Calculated properties

r2SCAN+rVV10 run on P-3m1 hexagonal La2O3 (0001) film, free-standing, 4 cation layers, 3.9 × 3.9 × 6.1 Å cell setting, 2×2 lateral supercell, uptake of 3 HCl per 53 Å² of each surface (remark: not checked against measurements; the film left that phase as it relaxed, and what it became depends on the search; the phase may yet survive in DFT; sensitive to the arrangement of H) finished: percent change in the distance between cation planes 1 and 2 with respect to the bulk (counting from the side with the higher vacuum level) = 8.6 %, percent change in the distance between cation planes 2 and 3 with respect to the bulk (counting from the side with the higher vacuum level) = 1.7 %, percent change in the distance between cation planes 3 and 4 with respect to the bulk (counting from the side with the higher vacuum level) = 8.2 %